{"formula": "ZrPdNiAl", "sg": "F-43m", "xc": "DFT (r2SCAN)", "density [g/cm³]": 7.635, "mean distance to the nearest neighbour [Å]": 2.715, "lattice constant a [Å]": 6.270, "mean distance from the Al site to its 8 nearest neighbours [Å]": 2.715}